First-principles data

r2SCAN+rVV10 run on W2SeS3 [P-6m2, hexagonal] finished: average linear thermal expansion coefficient at 300 K = 7.1 ×10⁻⁶ K⁻¹, average linear CTE (300–1000 K) = 7.6 ×10⁻⁶ K⁻¹, mean linear CTE at 300 K (full QHA) = 7.4 ×10⁻⁶ K⁻¹, thermodynamic Gruneisen parameter (300 K) = 0.44, thermal pressure coefficient at 300 K = 0.83 MPa/K, relative volume increase due to zero-point motion = 0.34 % of volume
r2SCAN+U run on beta-CrO(OH) [Pmn21, orthorhombic], evaluated at temperature T = 600 K finished: third-order force as a percentage of the second-order force for classical thermal displacements = 21, Γ_4ph as a percentage of Γ_total for heat-carrying phonons = 9, coherences' conductivity κ_C as a percentage of total lattice thermal conductivity = 1
r2SCAN + SOC run on Hg3TeS2 [Cc, monoclinic] (remark: The undoped crystal's own electrons and holes change the coefficient by 10 μV/K or more up to 10¹⁹ per cm³ at 300 K, up to 10²⁰ at 600 K and up to 10²⁰ at 900 K, and the second set's often at heavier doping and lower temperature too. Those values, of which some even have their sign reversed, hang on the gap, and on giving electrons and holes the same relaxation time. r2SCAN usually makes a gap too narrow) finished: σ/τ (undoped, 300 K) = 0.72 ×10¹⁸ per Ω m s, σ/τ (undoped, 600 K) = 2.0 ×10¹⁸ per Ω m s, σ/τ (undoped, 900 K) = 3.6 ×10¹⁸ per Ω m s
r2SCAN+rVV10 run on Ca2LaInSe4 [P2/m, monoclinic], evaluated at temperature T = 600 K (remark: These force constants put the top of the spectrum at 230 cm⁻¹, where frozen waves give 243, so the fit is doubtful) finished: grain-interior phonon thermal conductivity parallel to a at 100 nm grain size = 0.91 W/m-K, lattice thermal conductivity along the b axis within a single 100 nm grain = 0.98 W/m-K, lattice thermal conductivity κ_L of an individual 100 nm crystallite along the c axis = 0.79 W/m-K
r²SCAN run on Sc3Rh4In [R-3m, rhombohedral] finished: superconducting critical temperature T_c at μ* = 0.10 = 0.00 K, superconducting critical temperature T_c at μ* = 0.16 = 0.00 K
r²SCAN run on Bi2Si3O9 [P63/m, hexagonal], evaluated at temperature T = 600 K finished: phononic part of the thermal conductivity for heat flow along the crystallographic a axis = 1.7 W/m-K, lattice contribution to the b-axis thermal conductivity = 1.7 W/m-K, κ_lat (c axis) = 1.5 W/m-K
r2SCAN+rVV10 and r2SCAN run on GaAlSb2 [R3m, rhombohedral] finished: maximum TSM electromechanical coupling k² = 0.5 %, maximum effective transverse piezoelectric coefficient e_31,f = 0.16 C/m², energy harvesting figure of merit in the optimum orientation = 0.2 GPa
r2SCAN + SOC run on wolframite-type MgWO4 [P2/c], holes finished: absolute Seebeck coefficient S(T = 600 K) at doping level N = 1e+18 cm⁻³ = 837 uV/K, absolute Seebeck coefficient S(T = 600 K) at doping level N = 1e+19 cm⁻³ = 639 uV/K, absolute Seebeck coefficient S(T = 600 K) at doping level N = 1e+20 cm⁻³ = 440 uV/K, absolute Seebeck coefficient S(T = 600 K) at doping level N = 1e+21 cm⁻³ = 245 uV/K
r2SCAN + SOC run on Ba4TeSe3 [Pmmm, orthorhombic] finished: intrinsic σ/τ along the a axis at 900 K = 4.1e-05 ×10¹⁸ per Ω m s, relaxation-time-normalized electrical conductivity of the undoped crystal parallel to the b axis at 900 K = 4.6e-05 ×10¹⁸ per Ω m s, intrinsic σ/τ along c at 900 K = 3.9e-05 ×10¹⁸ per Ω m s
r²SCAN run on stannite CuZn2InS4 finished: most intense Raman peak = 292 cm^-1, area percentage of the strongest Raman peak = 47, scattering efficiency per unit path length and solid angle of the strongest Raman peak = 3200 ×10⁻⁹ per cm per sr, Raman efficiency (total) = 6800 ×10⁻⁹ per cm per sr, Tr(ε_∞)/3 = 6.57
r2SCAN+U and HSE06 run on MnSc2CrO6 [P21/c, monoclinic] finished: maximum polar-mode LO frequency ω_LO = 782 cm^-1
r2SCAN+U run on AlTaVO6 [P42nm, tetragonal] (remark: has imaginary modes; without LO-TO splitting) finished: maximum zone-center phonon frequency (no LO-TO splitting) = 866 cm^-1